W(110) with adsorbed CH3C(CH3)O / r²SCAN+rVV10//rev-vdW-DF2 (remark: the same calculation in rev-vdW-DF2 missed its lab check on binding energies) / harmonic Gibbs free energy of adsorption at 10 Pa and 200 °C -0.88 eV / harmonic Gibbs free energy of adsorption at 10 Pa and 300 °C -0.59 eV / harmonic Gibbs free energy of adsorption at 10 Pa and 400 °C -0.31 eV